Simulation summary

monoclinic Nb<sub>2</sub>Se in C2/m, monoclinic
functional: DFT (r2SCAN)
Drude plasma energy: 2.5 eV
square root of the mean-square Fermi velocity: 0.29 ×10⁶ m/s
logarithmic moment ω<sub>ln</sub> of the Eliashberg function: 17 meV
α²F(ω)/ω-weighted RMS phonon energy: 19 meV
product λ⟨ω²⟩ of electron-phonon coupling strength and mean-square phonon energy: 230 meV²
phonon energy at which the cumulative electron-phonon coupling λ(ω) reaches half its total: 18 meV